amorphous InGaZnO4 generated with a cooling rate of 3 K/ps, O atom (bonded to 1 In, 1 Ga and 2 Zn; 3.22 Å from the defect) at an O vacancy holding one H (charge +1; as H on metal; the missing O was bonded to 1 In, 1 Ga and 2 Zn; nearest metals Zn at 1.8 Å, In at 2.2 Å, Zn at 2.3 Å, Zn at 3.0 Å and Ga at 3.1 Å) / r²SCAN (remark: not checked against measurements; a learned potential made the glass; without the cell's charged background, about 0.2 eV higher per unit of positive charge; with the core hole its sign may differ) / ΔEB(O 1s, initial state) with respect to the pristine-film O average: 0.34 eV / initial-state ΔBE(O 1s) vs. the same atom without the defect: -0.12 eV